DFT results

| Compound | Symmetry | System | Method | Remark | Result |
|---|---|---|---|---|---|
| GdRuSn | P4/nmm | - | PBEsol | - | largest spin polarisation along any direction of a current that phonons alone scatter 0.00 %; size of the mean spin polarisation of a current that phonons alone scatter 0.00 %; phonon-limited resistivity at 300 K along the best direction 61.28 μΩ cm |
| cubic Cd23Th6 | Fm-3m | (100) slab | r2SCAN | perhaps lowered by a distortion | surface energy 0.91 J/m2 |
| hexagonal tricalcium silicate | P63mc | - | r2SCAN | - | theoretical band gap 3.37 eV |
| Rb3ErO3 | C2/m | - | an optimally tuned hybrid (PBE-based) | 4f levels left out | theoretical excess of the least direct gap over the band gap, by the optimally tuned hybrid 0.00 eV; tuned share of exact exchange at short range 25.9 %; spread of the Wannier function that it's tuned on 1.40 Å² |